First-principles data

- LaSnBi (Cmcm), compare: elements: RPBE band gap in RPBE 0.00 eV